{"formula": "Ag5Al", "sg": "P4/mmm", "xc": "EAM (force field)", "lowest ω_opt(Γ) (< 0 if imaginary) [cm^-1]": 51.52}
{"formula": "scandium monogermanide (ScGe)", "sg": "Cmcm", "case": "ε_biax = +1.6% in the (001) plane", "xc": "PET-MAD-S 1.6 (machine-learned potential)", "atomic volume [Å³/atom]": 19.6}
{"formula": "Mg-Hf-Ni-Pd compound Mg3Hf3NiPd5", "sg": "Cmm2", "case": "at 8 GPa", "xc": "GGA-PBEsol", "atomic volume [Å³/atom]": 15.8}
{"formula": "Be2Si2Bi3Sb", "sg": "C2", "xc": "DFT-LDA", "atomic volume [Å³/atom]": 25.3}
{"formula": "vanadium molybdenum silicide VMoSi2", "sg": "Pmm2", "xc": "MS1", "density of electronic states g(E) within roughly 0.2 eV on either side of the Fermi level [states/eV per atom]": 0.578, "average Fermi velocity [10⁵ m/s]": 4.136}
{"formula": "magnesium silver tin telluride MgAg2SnTe4", "sg": "I-4", "case": "-1.2% strain applied along the [100] axis", "xc": "MACE-MPA-0 (machine-learned potential)", "lowest ω_opt(Γ) (< 0 if imaginary) [cm^-1]": 30.96}
{"formula": "In6P3AsSb2", "sg": "P3m1", "xc": "PET-OMat-S (machine-learned potential)", "lowest ω_opt(Γ) (< 0 if imaginary) [cm^-1]": 23.44}
{"formula": "ReMo2SSe5", "sg": "Cm", "xc": "r²SCAN+D3(BJ)", "lowest ω_opt(Γ) (< 0 if imaginary) [cm^-1]": 61.88}
{"formula": "rubidium sodium hydride RbNa2H3", "sg": "Immm", "xc": "r²SCAN+D4", "highest Γ-point phonon frequency of the simulation cell [cm^-1]": 936.5}
{"formula": "Zn4VPN6", "sg": "Cm", "xc": "r2SCAN meta-GGA", "lowest ω_opt(Γ) (< 0 if imaginary) [cm^-1]": 122.3}
{"formula": "Pd-Ni-Sn compound PdNi2Sn4", "sg": "R-3m", "xc": "HSE12", "atomic volume [Å³/atom]": 18.8}
{"formula": "A15 V3Sn", "sg": "Pm-3n", "xc": "PET-MAD-S 1.6 (machine-learned potential)", "remark": "without LO-TO splitting", "ω_max(Γ) [cm^-1]": 262}
{"formula": "Mg-Au-Ag compound Mg2AuAg", "sg": "P4/mmm", "xc": "r²SCAN+rVV10", "formation enthalpy [eV per atom]": -0.42}
{"formula": "zircon-type hafnium orthosilicate", "case": "biaxially strained by +2% in the (100) plane, cell otherwise fixed", "xc": "OFR2", "energy difference ΔE with respect to the unstrained lattice [meV atom⁻¹]": 15.16, "avg. in-plane stress (+ = tension) [GPa]": 11.25}
{"formula": "Ga3AlSb4", "sg": "Pmm2", "xc": "HSE06 hybrid DFT", "calculated smallest direct gap [eV]": 1.028}
{"formula": "AlGa5P3N3", "sg": "P3m1", "xc": "PET-MAD-S 1.6 (machine-learned potential)", "formation enthalpy [eV per atom]": -0.37}
{"formula": "La3Te2O", "sg": "C2/m", "xc": "r2SCAN meta-GGA", "lattice parameter along the a axis [angstrom]": 7.134, "b lattice parameter [angstrom]": 4.121, "lattice parameter c [angstrom]": 11.28, "mass per unit volume [g cm⁻³]": 6.891, "average nearest-neighbor distance [angstrom]": 2.962, "average distance between O and its 6 nearest neighbours [angstrom]": 2.709}
{"formula": "NbRu2Ni", "sg": "P4/mmm", "xc": "RPA@r²SCAN", "formation enthalpy [eV per atom]": -0.20}
{"formula": "AlGa2InPN3", "sg": "Pmm2", "xc": "HISS", "calculated band-gap energy [eV]": 0.79}
{"formula": "Ga2Al2N3P", "sg": "Cm", "xc": "PET-MAD-S 1.6 (machine-learned potential)", "longitudinal sound speed in the polycrystalline material [km/s]": 8.002, "transverse elastic wave velocity in the polycrystal [km/s]": 4.517, "Debye characteristic temperature from elastic data [K]": 638.5}
{"formula": "KMnF2Cl2", "sg": "P4/mmm", "xc": "r²SCAN-L", "atomic volume [Å³/atom]": 20.0}
{"formula": "Zr-Ru-Al compound ZrRuAl", "sg": "Cmcm", "xc": "GGA-PBEsol", "atomic volume [Å³/atom]": 16.8}
{"formula": "TaV3Ga2C2", "sg": "P3m1", "xc": "OFR2", "atomic volume [Å³/atom]": 12.3}
{"formula": "HgCd4S3Te2", "sg": "R3m", "xc": "HISS+SOC", "atomic volume [Å³/atom]": 28.7}